{"compound": "otherwise clean AlN(11-20)", "system": "reaction NH2* → NH* + H* (decomposition of an adsorbed fragment; the group's H moves to a surface N atom that is three or more bonds from its site, and its N atom bonds to a surface Al atom that is two bonds from its site) at two bonded surface atoms (Al-NH2 and N-H), 1.07 nm² cell", "method": "HSE06-D3(BJ)//r2SCAN+rVV10", "remark": "r2SCAN+rVV10 missed its lab check on barriers", "reaction barrier [eV]": 1.81, "E_a (reverse) [eV]": 0.20}
{"compound": "fluorinated (-111) surface of monoclinic HfO2 with 18.3 F atoms per nm²", "system": "ligand transfer F* + AlCl3 → Cl* + AlFCl2, which hands Cl to a top Hf atom (originally bonded to 5 F and 3 O), 1.31 nm² cell", "method": "RPBE//r2SCAN+rVV10", "remark": "r2SCAN+rVV10 missed its lab check on barriers; no saddle was found; other bonds change too; the starting site has a lower form; the surface is metastable, as it has a lower form", "ΔE‡ relative to the adsorbed state [eV]": 0.34}
{"compound": "H-covered Si(110) surface, apart from the reacting sites", "system": "reaction Si3H8(g) → Si2H5* + SiH3* (dissociative adsorption) at two top atoms that surface each other across a trough (bare Si and bare Si), 1.25 nm² cell", "method": "rev-vdW-DF2//r2SCAN+rVV10", "remark": "r2SCAN+rVV10 missed its lab check on barriers", "transition-state energy relative to the adsorbed state [eV]": 0.47, "transition state energy with respect to the isolated reactants [eV]": -0.09, "energy barrier of the reverse step [eV]": 2.42, "overall barrier height, largest energy difference between any state and a later, higher one [eV]": 0.47}
{"compound": "a-TiO2 with 4.1 OH groups per nm² after chemisorption of Ru(PhEt)(Et-chd) at a surface O-H site to form O-Ru(PhEt)(Et-chd·H)*", "system": "reaction Ru(PhEt)(Et-chd·H)* + H2 → Ru(Et-chd·H)(H2)* + PhEt (with the co-reactant's H-H bond parted), 1.46 nm² cell", "method": "rev-vdW-DF2//r2SCAN+rVV10", "remark": "not checked against measurements; a lower path may exist; from a constrained structure, not a true saddle; one patch of a glass that a learned potential made; the precursor's own reaction is doubtful", "ΔE‡ (from the adsorbed state) [eV]": 0.58, "TS energy relative to separated reactants [eV]": 0.48}
{"compound": "clean C54-TiSi2(001)", "system": "reaction RuCpEt(CO)2 → Ru(C5H5)(CO)2* + Et* (RuCpEt(CO)2 = dicarbonyl(cyclopentadienyl)(ethyl)ruthenium), 1.57 nm² cell", "method": "RPBE//r2SCAN+rVV10", "remark": "r2SCAN+rVV10 missed its lab check on barriers; a higher saddle may lie on the way; includes a rearrangement of the surface; the adsorbed molecule has a nearly broken bond; the slab has a lower form", "ΔE‡ (from the adsorbed state) [eV]": 0.63}
{"compound": "beta-ZrF4 (-111)", "system": "ligand transfer F* + Hacac → acac* + HF, which hands acac to a top Zr atom (originally bonded to 6 F), 1.80 nm² cell", "method": "HSE06-D3(BJ)//r2SCAN+rVV10", "remark": "r2SCAN+rVV10 missed its lab check on barriers; a higher saddle may lie on the way; the barrier may be largely the molecule's release from another site", "ΔE‡ relative to the adsorbed state [eV]": 1.06, "TS energy relative to separated reactants [eV]": -0.40, "barrier for the reverse step, starting from the adsorbed products [eV]": 0.09, "overall barrier including desorption (largest rise from any state to a later one) [eV]": 1.06}
{"compound": "amorphous Si3N4 film surface with NH2 and NH site densities of 4.3 and 4.3 nm⁻², respectively", "system": "reaction C2H3O2* + H* → AcOH at a full inhibitor layer of acetic acid (bound by AcOH + NH2* → C2H3O2* + NH3; 4.3 per nm²), 1.16 nm² cell", "method": "r2SCAN+rVV10", "remark": "this method missed its lab check on layers' densities and losses; a higher saddle may lie on the way; its edge-sharing tetrahedra may be unusually reactive; one patch of a glass that a learned potential made; the saddle may be that of another motion; the slab has a lower form", "energy barrier to reaction [eV]": 2.13}
{"compound": "α-cristobalite SiO2(101) with 4.9 single silanols per nm²", "system": "reaction O-WCl4* + H2O → O-WCl3(OH)* + HCl (co-reactant's ligand exchange; following O-H* + WCl5 → O-WCl4* + HCl; the grafted W is bonded to one O and one OH of the surface), 1.63 nm² cell", "method": "HSE06-D3(BJ)//r2SCAN+rVV10 with a ωB97M-V cluster correction", "remark": "r2SCAN+rVV10 missed its lab check on barriers; the saddle may be that of another motion", "transition-state energy relative to the adsorbed state [eV]": 1.11, "transition state energy with respect to the isolated reactants [eV]": -0.21, "ΔE‡_rev (adsorbed products) [eV]": 0.01, "overall energy barrier including desorption (largest rise from any state to a later one) [eV]": 1.44}
{"compound": "unpassivated Cu(111) surface", "system": "reaction H2 → H* + H* (dissociative adsorption), 0.88 nm² cell", "method": "r2SCAN+rVV10", "remark": "this method missed its lab check on barriers", "transition-state energy relative to the adsorbed state [eV]": 0.37, "transition state energy with respect to the isolated reactants [eV]": 0.33, "energy barrier of the reverse step [eV]": 0.68, "overall barrier height, largest energy difference between any state and a later, higher one [eV]": 0.37}
{"compound": "H-passivated Si(001)-2×1, except at the reaction site, with a single subsurface As atom just below that site", "system": "reaction Si2H6(g) → SiH3* + SiH3* (dissociative adsorption) at the two atoms of one dimer (bare Si and bare Si), 2.36 nm² cell", "method": "RPBE//r2SCAN+rVV10", "remark": "r2SCAN+rVV10 missed its lab check on barriers; a lower path may exist", "transition-state energy relative to the adsorbed state [eV]": 1.02, "transition state energy with respect to the isolated reactants [eV]": 1.38, "energy barrier of the reverse step [eV]": 2.43, "overall barrier height, largest energy difference between any state and a later, higher one [eV]": 1.38}
{"compound": "amorphous Al2O3 with 7.2 OH per nm²", "system": "reaction HfCl4 → HfCl3* + Cl*, 1.11 nm² cell", "method": "ωB97M-V//r2SCAN+rVV10", "remark": "r2SCAN+rVV10 missed its lab check on barriers; includes a surface proton's move; one patch of a glass that a learned potential made; other bonds change too; the slab has a lower form", "ΔE‡ (from the adsorbed state) [eV]": 0.19}
{"compound": "H-terminated Si0.5Ge0.5(100)-(2×1) surface with one H per dimer atom", "system": "etch step (*Ge)2(*GeH)SiH + HCl(g) → (*Ge)2SiHCl + *GeH2 (HCl breaking the Si-Ge dimer bond), at a site where one Si atom starts bonded to H at 1.49, Ge at 2.38, Ge at 2.39, Ge at 2.44 Å, 1.22 nm² cell", "method": "HSE06-D3(BJ)//r2SCAN+rVV10", "remark": "r2SCAN+rVV10 missed its lab check on barriers; one random arrangement of the alloy", "ΔE‡ relative to the adsorbed state [eV]": 1.43, "TS energy relative to separated reactants [eV]": 1.26, "E_b,rev [eV]": 2.10, "maximum energy climb along the reaction path, from any state to a later one [eV]": 1.43}
{"compound": "Cl-covered Mo(110) (3.6 Cl atoms per nm² on the terrace)", "system": "etch step *MoO2Cl + *Cl → MoO2Cl2(g) (the Mo is an adatom, and takes Cl from the terrace), 1.12 nm² cell", "method": "RPBE//r2SCAN+rVV10", "remark": "not checked against measurements", "kinetic barrier [eV]": 0.58, "backward barrier from an intermediate [eV]": -0.03, "overall barrier including desorption (largest rise from any state to a later one) [eV]": 3.08}
{"compound": "hydroxylated m-ZrO2(-111) with 4.5 bridging OH/nm²", "system": "reaction MoCl5 → MoCl4* + Cl*, 1.33 nm² cell", "method": "ωB97M-V//r2SCAN+rVV10", "remark": "r2SCAN+rVV10 missed its lab check on barriers; an unconfirmed saddle; includes a rearrangement of the surface; other bonds change too; the saddle may be that of another motion", "ΔE‡ (from the adsorbed state) [eV]": 0.32}
{"compound": "amorphous Ta2O5 with 4.7 OH per 100 Å² of surface", "system": "reaction aniline → NHPh* + H* (by N-H scission), 1.27 nm² cell", "method": "r2SCAN+rVV10", "remark": "this method missed its lab check on barriers; one patch of a glass that a learned potential made; the slab has a lower form", "ΔE‡ (from the adsorbed state) [eV]": 1.39, "TS energy relative to separated reactants [eV]": -0.10}
{"compound": "unpassivated Ru(0001) surface", "system": "reaction Et* → CH2=CH2* + H* (ligand's decomposition on a metal; following C2H6 → Et* + H), 1.01 nm² cell", "method": "rev-vdW-DF2//r2SCAN+rVV10", "ΔE‡ [eV]": 0.24, "energy barrier of the reverse step [eV]": 0.45}
{"compound": "amorphous InGaZnO4 with 6.9×10¹⁴ OH/cm²", "system": "reaction O-H* + O-AlCl2* → (O)2AlCl* + HCl (later ligand exchange; following O-H* + AlCl3 → O-AlCl2* + HCl; the grafted Al is bonded to one O and one OH of the surface), 1.16 nm² cell", "method": "RPBE//r2SCAN+rVV10", "remark": "r2SCAN+rVV10 missed its lab check on barriers; may be largely strain; one patch of a glass that a learned potential made; the products lie above the transition state; the saddle covers only part of the step", "ΔE‡ [eV]": 1.25}
{"compound": "fluorinated rutile SnO2(110), with 4.7 terminal F and 4.7 bridging F per nm²", "system": "etch step *SnF + *O + HF(g) + HF(g) → *SnF-F + *O-H + HF(g) (HF splitting its H-F bond over SnF and O, with a second HF as the proton's relay), 1.29 nm² cell", "method": "rev-vdW-DF2//r2SCAN+rVV10", "remark": "not checked against measurements; a higher saddle may lie on the way; sensitive to the slab's thickness; the saddle covers only a later part of the step", "intrinsic activation barrier (referenced to the adsorbed reactants) [eV]": 1.34, "barrier height relative to the separated reactants [eV]": 0.58}
{"compound": "bare W(110)", "system": "reaction Mo(C6H6)2 → C12H11Mo* + H* (by C-H scission) at a full inhibitor layer of aniline (bound by aniline → C6H6N* + ½ H2; 2.0 per nm²), less one molecule per cell,, 1.48 nm² cell", "method": "optB88-vdW//r2SCAN+rVV10", "remark": "not checked against measurements; an unconfirmed saddle", "ΔE‡ (from the adsorbed state) [eV]": 0.20}
{"compound": "Ge(110):H (1 H per top Ge)", "system": "etch step (*Ge)(*GeH)2GeH + H2O(g) + H2O(g) → (*Ge)(*GeH)2Ge(OH) + H2(g) + H2O(g) (H2O replacing H, with a second H2O as the proton's relay), 1.36 nm² cell", "method": "rev-vdW-DF2//r2SCAN+rVV10", "remark": "r2SCAN+rVV10 missed its lab check on barriers", "intrinsic activation barrier (referenced to the adsorbed reactants) [eV]": 1.52, "barrier height relative to the separated reactants [eV]": 1.01, "ΔE‡_rev (adsorbed products → TS) [eV]": 1.52}